Compound  Space group  Theory  Enthalpy of formation [eV/atom]
monoclinic Ta₂ScYO₈  P2, #3  MACE-MPA-0 (machine-learned potential)  -3.4